Task: estimate the HSE06 result for La on Hf's site next to W on Hf's site in HfZrO4 in Pc (polar orthorhombic phase, Hf and Zr in alternate (001) planes, charge -2, spin 3/2, about C1 symmetry, nucleus: W with 6 O at 2.07 to 2.19 Å, part of the defect and with the most spin) (remark: transition-metal guests' couplings missed their lab check; much of the isotropic part may be the PAW potential's error; the PAW potential made test molecules' isotropic parts too large; the orbital term is left out, and may be large; the isotropic part lacks core polarization; in a test radical the isotropic part was over 25% off the all-electron value).
Answer: principal ¹⁸³W hyperfine value (smallest in size) -134 MHz, principal ¹⁸³W hyperfine value (middle in size) -138 MHz and principal ¹⁸³W hyperfine value (largest in size) -143 MHz

Q: What does ωB97M-V//ωB97X-D3(BJ) give for the gas-phase dissociative electron attachment e⁻ + Ga(OH)(Me-amd)2 → Ga(Me-amd)2 + OH⁻ (Me-amd: N,N'-dimethylacetamidinato) (remark: not checked against measurements)?
A: The thermochemical threshold energy at 0 K is 2.90 eV.

Q: What does TASK give for a-HfO₂/a-SiO₂ interface with a nearby oxygen vacancy (5.5 angstroms inside the HfO₂ (amorphous) from interface 1) (remark: one site in one model; shallow levels aren't counted; a lower structure may be missing)?
A: The stable charge with the Fermi level at the VBM of amorphous HfO2 is 2 e and the stable charge with the Fermi level at the CBM of amorphous HfO2 is 0.00 e.

Task: estimate the HSE06-D3(BJ) on r²SCAN+rVV10 geometries result for one Se atom on free-standing monolayer 1H-WSe2 with two Se vacancies, one in each face and as close as they can be (position: landing site).
Answer: theoretical gap between the filled and empty levels at Γ (in a periodic sheet of 79 atoms) 1.74 eV

Q: What does r2SCAN give for copper substituted on an Si site at the coincidence interface of tetragonal MoSi₂(110) with O-terminated low (α) quartz SiO₂(0001) (A = 1.59 nm² per solute, coincidence lattice of 9:7 surface meshes, azimuthal rotation 19°, SiO₂ strained by 4.4% and 4%) (remark: not checked against measurements; an idealized interface, with no sites tried inside the SiO2; the partner has distorted)?
A: The segregation energy from a substitutional site in bulk MoSi2 (negative if bound) (most stable site) is -0.65 eV.

Q: What does r2SCAN give for GaSb:Se (F-43m, N_Se = 5.5×10²⁰ cm⁻³, 3.12% of Sb sites) (neutral dopant repeated periodically, cell clamped at the dopant-free r2SCAN+rVV10 lattice, SO coupling ignored) (remark: the same calculation in HSE06 missed its lab check)?
A: The rise of the absorption edge (undoped host with as many electrons in rigid bands) is 0.592 eV, the optical effective mass (undoped host with as many electrons in rigid bands) is 0.171 m_e and the unscreened plasma energy (undoped host with as many electrons in rigid bands) is 2.11 eV.

Q: What does r²SCAN on r²SCAN+rVV10 geometries give for a surface Co atom (bonded to 9 Co, and to C and W of the adsorbate; level with the adsorbate-free surface's top heavy atom) beside the adsorbed product of the step W(CO)5* → W(CO)4* + CO* (earlier: W(CO)6 dissociates at its bond to CO) on adsorbate-free Co (0001) facet (coverage = 1.19/nm2) (remark: the product may have lower forms)?
A: The Bader charge of Co (ground state) is -0.06 e, the Bader charge of Co (with the core hole, counting its charge) is -0.12 e, the local spin moment of Co (ground state) is 1.44 μB and the local spin moment of Co (with the core hole) is 0.27 μB.

Task: estimate the rev-vdW-DF2 on r²SCAN+rVV10 geometries result for the reaction Si-O + HCl → Si-Cl + H-O of one molecule with one Si-O bond in low-density amorphous SiO₂ (scission of one 1.64 Å bond chosen for its low-energy product, with 4 O around the attacked silicon and 2 Si subtending 134° at the leaving oxygen) (remark: barely checked against measurements; the glass is a bond-switching model; probably about 0.2 eV too low, to judge by coupled cluster on molecules).
Answer: transition-state energy (relative to the free gas and the empty glass) 0.99 eV and activation barrier (from the molecule's lowest state beside the bond) 1.26 eV